[Stillinger-Weber (force field)] Hg3S2Se (P63mc): lowest optical phonon at the zone centre (negative if imaginary) = 24.30 cm⁻¹
[GGA-PBEsol] MoIrCo (P21/m): lowest optical phonon at the zone centre (negative if imaginary) = 144.3 cm⁻¹
[MACE-MPA-0 (machine-learned potential)] Sr2Nb3O8 (C2/m): lowest optical phonon at the zone centre (negative if imaginary) = 61.72 cm⁻¹
[SevenNet-0 (machine-learned potential)] Cd7BeS6Se2 (P3m1): lowest optical phonon at the zone centre (negative if imaginary) = 12.78 cm⁻¹
[r2SCAN meta-GGA] UIr3B2 (P6/mmm), uniaxial strain ε = +1% along [0001] (remark: doubtful): lowest optical phonon at the zone centre (negative if imaginary) = 61.36 cm⁻¹
[PET-OMat-S (machine-learned potential)] Ba6MgCu (I4/mmm): lowest optical phonon at the zone centre (negative if imaginary) = 33.28 cm⁻¹
[r2SCAN meta-GGA] Hf5FeZn4 (P4/mmm): lowest optical phonon at the zone centre (negative if imaginary) = 44.34 cm⁻¹
[PET-OMat-S (machine-learned potential)] Cs2Mg2Zn6As3P3 (Fmm2), Fmm2 configuration, 57% heteroatomic pairs: lowest optical phonon at the zone centre (negative if imaginary) = 32.52 cm⁻¹
[r2SCAN meta-GGA] Sr2AuO2I (R-3m): lowest optical phonon at the zone centre (negative if imaginary) = 51.53 cm⁻¹
[r2SCAN+D3(BJ)] C12H9NOS2 (P21/c), external pressure of 2 GPa: lowest optical phonon at the zone centre (negative if imaginary) = 17.95 cm⁻¹
[HSE06+D3(BJ)] C28H20N2O4 (C2/c): lowest optical phonon at the zone centre (negative if imaginary) = 29.29 cm⁻¹
[MACE-MPA-0 (machine-learned potential)] LaMnTiSn2 (I-4m2): lowest optical phonon at the zone centre (negative if imaginary) = 68.04 cm⁻¹
[PET-OMat-S (machine-learned potential)] MnCuS2 (R-3m): lowest optical phonon at the zone centre (negative if imaginary) = 78.71 cm⁻¹
[vdW-DF2] Be2Sn2P3Bi (C2): lowest optical phonon at the zone centre (negative if imaginary) = 73.75 cm⁻¹
[GGA-PBEsol] SrCo3B (Imma): lowest optical phonon at the zone centre (negative if imaginary) = 83.28 cm⁻¹
[MACE-MPA-0 (machine-learned potential)] MnPt2Co3 (C2/m): lowest optical phonon at the zone centre (negative if imaginary) = 81.91 cm⁻¹
[SevenNet-l3i5 (machine-learned potential)] Co2Ir2CuRu2 (Pm): lowest optical phonon at the zone centre (negative if imaginary) = 25.76 cm⁻¹
[HSE06 hybrid DFT] Sc2FeAl4Sn2 (I4/mmm): lowest optical phonon at the zone centre (negative if imaginary) = 66.45 cm⁻¹
[GGA-PBEsol] Zr2BP (Cmcm): lowest optical phonon at the zone centre (negative if imaginary) = 68.19 cm⁻¹
[GGA-PBEsol] Zr3AlS (Cmcm): lowest optical phonon at the zone centre (negative if imaginary) = 90.41 cm⁻¹
[PET-OMat-S (machine-learned potential)] MnCo2Ni9 (P4/mmm): lowest optical phonon at the zone centre (negative if imaginary) = 109.6 cm⁻¹
[PET-OMat-S (machine-learned potential)] Cr3VAl4 (P4/mmm): lowest optical phonon at the zone centre (negative if imaginary) = 121.4 cm⁻¹
[PET-OMat-S (machine-learned potential)] Ta3Mo4 (R3m): lowest optical phonon at the zone centre (negative if imaginary) = 123.4 cm⁻¹
[r2SCAN meta-GGA] HfZrCoSi2 (I-4m2): lowest optical phonon at the zone centre (negative if imaginary) = 72.62 cm⁻¹
[PET-OMat-S (machine-learned potential)] MoNiAg2Al6 (Amm2): lowest optical phonon at the zone centre (negative if imaginary) = -43.47 cm⁻¹
[MACE-MPA-0 (machine-learned potential)] ScTa2Ga4 (I4/mmm): lowest optical phonon at the zone centre (negative if imaginary) = 48.93 cm⁻¹
[MACE-MPA-0 (machine-learned potential)] Au2Pb5 (R-3m): lowest optical phonon at the zone centre (negative if imaginary) = 27.40 cm⁻¹
[SevenNet-0 (machine-learned potential)] In2Al2As3Sb (Fmm2): lowest optical phonon at the zone centre (negative if imaginary) = 64.76 cm⁻¹
[PET-OMAD-S (machine-learned potential)] Zr5TaSi4 (P4/m): lowest optical phonon at the zone centre (negative if imaginary) = 102.0 cm⁻¹
[r2SCAN meta-GGA] Cd5BeSe4Te2 (P3m1): lowest optical phonon at the zone centre (negative if imaginary) = 19.15 cm⁻¹
[GGA-PBEsol] Nb3CAs (Cmcm): lowest optical phonon at the zone centre (negative if imaginary) = 78.26 cm⁻¹
[HSEsol] LaMn3O4 (Pm-3n): lowest optical phonon at the zone centre (negative if imaginary) = -167.8 cm⁻¹